compound	case	functional	remark	log10 of the net rate per site in s⁻¹, ignoring competing reactions (150 °C)	log10 of the net rate per site in s⁻¹, ignoring competing reactions (250 °C)	log10 of the net rate per site in s⁻¹, ignoring competing reactions (350 °C)
amorphous HfO2 with 6.7 OH per nm²	reaction O-[C6H11]* + Hf(NMe2)4 → O-Hf(NMe2)3* + [C6H11]NMe2 (Hf(NMe2)4 = tetrakis(dimethylamido)hafnium) at a full inhibitor layer of 3-hexyne (bound by hexyne + H* → C6H11*; 2.5 per nm²), 1.19 nm² cell, gas at 10 Pa	transition-state theory on rev-vdW-DF2//r²SCAN+rVV10	not checked against measurements; an unconfirmed saddle; one patch of a glass that a learned potential made; the separated products may be too high; with estimated vibrations	-17.6	-15.5	-14.0